{"formula": "4H-SiC", "case": "sulfur–boron complex (S(C)–B(Si)), 4H polytype, charge 0, spin 1/2, on the hexagonal site of C and the hexagonal site of Si, about Cs symmetry, nucleus: Si with 3 C at 1.83 to 1.84 Å and 1 S at 2.23 Å, with the most spin", "xc": "HSE06 hybrid DFT", "remark": "the cell is far too small for this state; sensitive to the k-mesh; the isotropic part lacks core polarization", "isotropic ²⁹Si hyperfine coupling a [MHz]": -25.6, "axial ²⁹Si hyperfine coupling b (A∥ = a + 2b) [MHz]": -14.6}
{"formula": "θ-Al2O3", "sg": "C2/m", "case": "Ga on Al's site next to Si on Al's site, charge 0, spin 1/2, on the Al site with 4 O at a mean 1.77 Å and the Al site with 4 O at a mean 1.77 Å, about C1 symmetry, nucleus: Ga with 4 O at 1.84 to 1.95 Å, part of the defect, 2.56 Å from the atom with the most spin", "xc": "DD-PBE0 on HSE06 geometries", "remark": "this charge is never the stable one", "quadrupole coupling eQVzz/h of ⁶⁹Ga [MHz]": 28.0, "net spin on the atom (in its Voronoi cell) [electrons]": 0.245}
{"formula": "near-interface V_Si at the polar faces of 4H-SiC under nitrided SiO2", "case": "1.3 Å into the 4H-SiC from interface 2, the C face, (000-1), of 4H-SiC against nitrided SiO2, at a site bonded to 2 C + 2 N", "xc": "HSE06 hybrid DFT", "remark": "one site in one model", "net spin moment (charge state -3) [μB]": 1, "shortest distance across the vacancy, N-C (charge state -3) [Å]": 3.39, "largest Hirshfeld spin of one atom, on C (charge state -3) [μB]": 0.59}
{"formula": "RuSi", "sg": "Pm-3m", "case": "under a constant hydrostatic pressure of 4 GPa, in tension along [100], other stresses relaxed, stress and strain counted from the hydrostatic state", "xc": "r2SCAN meta-GGA", "transverse strain (along [010], at 1% tensile strain) [%]": -0.2, "transverse strain (along [010], at 2.5% tensile strain) [%]": -0.5, "transverse strain (along [010], at 5% tensile strain) [%]": -1.0, "transverse strain (along [010], at 7.5% tensile strain) [%]": -1.6}
{"formula": "argutite (GeO2)", "case": "silicon–fluorine complex (Si(Ge)–F(O)), charge +1, C2v symmetry, local vibrational mode: the highest of 2, mostly of atoms other than the defect's Si and F", "xc": "PBEsol at r²SCAN's lattice", "remark": "its lab check passed, but had no case like this; may lie within the host's longitudinal optical band", "harmonic wavenumber [cm-1]": 871}
{"formula": "cubic Y2O3", "case": "nitrogen-for-oxygen substitution, net spin 0 μB at charge +1 and 1 μB at charge 0", "xc": "r2SCAN meta-GGA", "remark": "one charge is never the lowest (negative U); the spin is unsure", "mass-weighted displacement ΔQ between the charge states (+1/0) [amu^½ Å]": 5.46, "largest displacement of an atom between the charge states (+1/0) [Å]": 0.78}
{"formula": "amorphous In-Ga-Zn oxide (In:Ga:Zn = 1:4:1)", "case": "O atom (bonded to 1 In and 2 Ga; 2.46 Å from the defect) at an O vacancy holding one H (charge -1; as H on metal; the missing O was bonded to 1 In and 2 Ga; nearest metals In at 1.8 Å, Ga at 1.8 Å, Ga at 2.4 Å, Ga at 3.2 Å and Ga at 3.3 Å)", "xc": "HSE06 on r²SCAN geometries", "remark": "such values missed their lab check; a learned potential made the glass; metals trap two of the electrons, and in HSE06 such forms are almost never as stable as charge +1", "quadrupole coupling C_Q of ¹⁷O [MHz]": 4.54}
{"formula": "ligand-exchange pathway from GaHF2 + AlH3 to GaH2F + AlH2F in the gas phase", "xc": "PW6B95-D3(BJ)//ωB97X-D3(BJ)", "remark": "not checked against measurements", "reaction enthalpy at 298 K [kJ/mol]": -99.9}
{"formula": "the gas-phase ligand exchange MoO2(acac)2 + AlCl3 → MoO2(acac)Cl + Al(acac)Cl2", "case": "acac: acetylacetonate", "xc": "ωB97X-D3(BJ)", "Mo-Cl distance (new bond in the first product) [Å]": 2.30, "Mo-Cl Mayer bond order (new bond in the first product)": 0.99, "Hirshfeld charge on the Mo in the first product [e]": 0.92, "Al-O distance (new bond in the second product) [Å]": 1.80, "Al-O Mayer bond order (new bond in the second product)": 1.56, "Hirshfeld charge on the Al in the second product [e]": 0.47}
{"formula": "low-density a-InGaZnO4 (ρ = 5.53 g/cm³)", "case": "O atom (bonded to 2 In and 2 Zn; 3.59 Å from the defect) at interstitial H (charge +1; as a hydroxyl; nearest metals In at 2.7 Å, In at 2.8 Å, In at 3.0 Å, Ga at 3.2 Å and Ga at 3.3 Å)", "xc": "r2SCAN meta-GGA", "remark": "such values missed their lab check; a learned potential made the glass; includes a lasting rearrangement of the glass", "quadrupole coupling C_Q of ¹⁷O [MHz]": -1.89, "field-gradient asymmetry η": 0.28}
{"formula": "180° ferroelectric domain wall parallel to (110) in the polar orthorhombic (Pca2_1) phase of Zr0.75Hf0.25O2", "case": "with the tetragonal pattern kept and the polar layers shifted by half a cell, cations ordered with one Hf in each 12-atom cell", "xc": "HSE06 on r²SCAN+rVV10 geometries", "remark": "not checked against measurements", "calculated band gap (of a single domain, on the supercell's k-mesh) [eV]": 5.60, "calculated band gap (with the walls, on the supercell's k-mesh) [eV]": 5.52, "valence band edge relative to a single domain's [eV]": 0.08, "conduction band edge relative to a single domain's [eV]": 0.00}
{"formula": "bare rutile TiO2(110)", "case": "ordered monolayer of the phosphonic acid C11H26NO3P (R-PO(OH)2 → RPO3H* + H*, R = 11-aminoundecyl, H* on a surface anion), 5.23 molecules per nm², 2 per cell", "xc": "r²SCAN+rVV10 on rev-vdW-DF2 geometries", "remark": "not checked against measurements; sensitive to the slab's thickness; not every molecule is bonded to the surface; protons moved, so the layer isn't quite the equation's product", "reaction energy per molecule (from the uncoated surface and the gas, negative if favourable) [eV]": -3.05}
{"formula": "zero-bias junction of FE Hf0.5Zr0.5O2(001) (Pca2_1) with Ti-terminated TiN(111) on both sides", "case": "8 cation planes thick, ordered alloy, rock-salt TiN strained to fit the film, abrupt single-domain model, polarization counted from cubic fluorite, polarized from bottom to top, with one added H atom in the bottom electrode, one per 79 Å², neutral cell, planes counted from the interface that the polarization points away from", "xc": "r²SCAN+rVV10", "remark": "not checked against measurements; the film became distorted at an interface", "defect-induced band shift relative to the Fermi level in cation plane 1 [eV]": 0.00, "defect-induced band shift relative to the Fermi level in cation plane 2 [eV]": -0.02, "defect-induced band shift relative to the Fermi level in cation plane 3 [eV]": -0.02, "defect-induced band shift relative to the Fermi level in cation plane 4 [eV]": -0.02, "defect-induced band shift relative to the Fermi level in cation plane 5 [eV]": -0.02, "defect-induced band shift relative to the Fermi level in cation plane 6 [eV]": -0.02}
{"formula": "the gas-phase dissociation Nb(SiMe3)F4⁻ → NbF4⁻ + SiMe3", "xc": "ωB97M-V//ωB97X-D3(BJ)", "remark": "not checked against measurements", "dissociation energy at 0 K [eV]": 2.20}
{"formula": "S at a Σ = 7 (0001) twist boundary in hcp Ru", "case": "substituting for Ru 1.1 Å from the boundary plane, one solute atom per 1.33 nm²", "xc": "r2SCAN meta-GGA", "remark": "this method missed its lab check", "segregation energy from a substitutional site in bulk Ru (negative if bound) [eV]": -0.35}
{"formula": "wurtzite GaN", "case": "nitrogen–scandium complex (N(i)–Sc(Ga)), in its lowest form at each charge", "xc": "HSE06 hybrid DFT", "remark": "not checked against measurements", "change in formation energy at a hydrostatic volume change of -1.5% (charge -1, Fermi level at the valence band top) [meV]": 312, "change in formation energy at a hydrostatic volume change of +1.5% (charge -1, Fermi level at the valence band top) [meV]": -304, "change in formation energy at +2% biaxial strain in the (001) plane (charge -1, Fermi level at the valence band top) [meV]": -918, "change in formation energy at -1% strain under uniaxial stress along [100] in the most favourable orientation (charge -1, Fermi level at the valence band top) [meV]": 34, "change in formation energy at +1% strain under uniaxial stress along [100] in the most favourable orientation (charge -1, Fermi level at the valence band top) [meV]": -240}